{"compound": "MoSi2", "space_group": "I4/mmm", "system": "randomly placed Mo atoms on Si sites, 12.2 per 100 lattice sites, or 18% of the Si sites", "method": "r2SCAN on PBEsol geometries", "remark": "run without spin, though such a defect may be magnetic; a cell changed shape, which a film might not allow", "N(EF) [states/(eV atom)]": 0.33}